Task: estimate the EAM (force field) result for cubic Cu [Im-3m].
Answer: Voigt–Reuss–Hill shear modulus 31.67 GPa, Young's modulus (Voigt–Reuss–Hill average) 87.67 GPa, elastic stiffness c11 131.3 GPa, elastic stiffness c12 123.6 GPa, elastic stiffness c44 87.91 GPa and structural energy difference relative to the I4/mmm form 0.00 meV per atom
Measurements on Cu (Fm-3m) find a shear modulus of 48.3 GPa (293 K, 99.9% purity) and a Young's modulus of 130 GPa (soft).